Simulation summary

With r2SCAN+U, we obtain for GaMo$_2$O$_6$ (space group Pc) a formation energy from the elements of -2.04 eV/atom.
Calculations on Sr$_3$Rh(CN)$_3$ (space group P6$_3$/m) with r²SCAN yield a formation energy from the elements of -0.73 eV/atom.
With r²SCAN, we obtain for HfAuAl (space group P6$_3$mc) (ISPIN = 1) a formation energy from the elements of -0.57 eV/atom.
With r²SCAN, we obtain for NaCaN (space group P4/mmm) a formation energy from the elements of -0.31 eV/atom.
Calculations on (H$_2$SO$_4$)$_2$(N$_3$S$_4$)(HSO$_4$) (space group P1) with r2SCAN+D4 yield a formation energy from the elements of -0.79 eV/atom.
With GGA-PBE, we obtain for Zr$_3$O (space group Im$\bar{3}$) a formation energy from the elements of -1.17 eV/atom.
Calculations on Pd2RhTe2 (space group Ibam) (no spin) with r²SCAN yield a formation energy from the elements of -0.38 eV/atom.
Calculations on SrAuCl (space group Pnma) with r2SCAN+rVV10 yield a formation energy from the elements of -1.65 eV/atom.